Simulation summary

According to GGA-PBEsol, Cd1 Mg1 Te2 (P3m1, trigonal) (+0.8% biaxial strain in the (0001) plane) (remark: without LO-TO splitting) has a highest phonon wavenumber at q = 0 (without LO–TO splitting) of 241 cm⁻¹.
According to SevenNet-0 (machine-learned potential), GaAlN2 (R3m) (+4.5% shear strain between [11-20] and [1-100]) (remark: without LO-TO splitting) has a highest phonon wavenumber at q = 0 (without LO–TO splitting) of 674 cm⁻¹.
At the GGA-PBEsol level, Cd2STe (P3m1) (+3% biaxial strain in the (0001) plane) (remark: without LO-TO splitting) shows a highest phonon wavenumber at q = 0 (without LO–TO splitting) of 253 cm⁻¹.
According to r²SCAN, As4 Ga1 Sc3 (P3m1, trigonal) (remark: without LO-TO splitting) has a highest phonon wavenumber at q = 0 (without LO–TO splitting) of 277 cm⁻¹.